formula, symmetry, case, theory, remark, result
Cr4Sn, I4/m, -, WC, -, average DOS within approximately ±0.2 eV of the Fermi level 0.555 states/eV per atom
V7AlN2, Fm-3m, -, HSE06 hybrid DFT, -, arithmetic mean of the Voigt and Reuss shear moduli 70.10 GPa; aggregate Young's modulus Y (VRH) 192.1 GPa; second-order elastic constant C11 339.8 GPa; second-order elastic constant C12 199.6 GPa; second-order elastic constant C44 70.08 GPa; ν_H 0.370
Hf3ZrO8, Amm2, +2% isotropic strain within the (001) plane, r2SCAN meta-GGA, -, lowest optical phonon frequency at Γ (imaginary shown as negative) -51.07 cm⁻¹; direction-averaged optical dielectric constant 4.840; long-wavelength refractive index n_∞ averaged over polarisation directions 2.200
CaPS3, R-3, -, MS0, -, computed electronic band gap 3.51 eV
TaNb5C6, R32, -1% isotropic strain within the (0001) plane, r2SCAN meta-GGA, -, relative change in the (0001) interplanar spacing 0.370 %
AgIn3Sb2Se2, P-4m2, -, M06-SX, -, computed electronic band gap 0.25 eV
As2InSe4Cl, C2/m, -, DFT (PBEsol), -, formation enthalpy -0.29 eV/atom
LuTi2FeN, P4/mmm, under 3 GPa pressure, MACE-MPA-0 (machine-learned potential), -, volume per atom 15.1 Å³ per atom
BaSrTa2O6, P4/mmm, -, optB86b-vdW, -, average DOS within approximately ±0.2 eV of the Fermi level 0.246 states/eV per atom
BaCaCdP2, Cmc21, -, GLLB-SC, -, hole eff. mass (directional harmonic avg.) 0.384 m₀
Be2Mg5ZnS8, C2, -, SG4, -, formation enthalpy -1.14 eV/atom
In2Al3P3S3, Pmm2, -, PET-OMat-S (machine-learned potential), -, formation enthalpy -0.61 eV/atom
MnCoZrSi2, I-4m2, -, HSE06 hybrid DFT, -, magnetic moment per atom 0.92 μ_B/atom
MnFe2Ni, P4/mmm, -, AM05, doubtful, magnetic moment per atom 0.71 μ_B/atom
In5AlP5Bi, P3m1, -, HSE06 hybrid DFT, -, computed electronic band gap 0.00 eV
Sc2N, P63mc, -, PET-OMat-S (machine-learned potential), -, B_0 92 GPa
thortveitite-type magnesium diarsenate, -, -, TPSS, -, onset of the high-absorption region (α ≥ 10/μm) 4.964 eV; optical reflectivity at a wavelength of 589 nm 8.684 %; index of refraction at 589 nm 1.836; imaginary part of the refractive index at 589 nm 0.000; index of refraction at 193 nm 1.962; imaginary part of the refractive index at 193 nm 0.494
C4Te6, P21/c, -, rVV10, -, ρ 4.885 g/cm3; mean nearest-neighbour (NN) spacing 1.939 Å; lattice parameter c 11.42 Å; lattice parameter β (conventional cell) 104.1 degrees; mean first-shell distance at the Te site 2.110 Å
La2MnFeO6, R-3, -, DFT-LDA, doubtful: it includes the strain energy of another functional's geometry, formation enthalpy -2.69 eV/atom
Rh4PtNi, Pm, -, HSE06 hybrid DFT, -, magnetic moment per atom 1.17 μ_B/atom
CoAu2Ga2, P3m1, -, OFR2, -, computed electronic band gap 0.00 eV
Ca2AgBiS4, P2/m, -, PET-MAD-S 1.6 (machine-learned potential), without LO-TO splitting, highest optical phonon frequency at Γ 278 cm⁻¹
FeNiSi, P63/mmc, -, mBEEF, doubtful: it includes the strain energy of another functional's geometry, formation enthalpy -0.35 eV/atom
Zr7TiSi8, Cm, -, DFT (PBEsol), -, volume per atom 17.0 Å³ per atom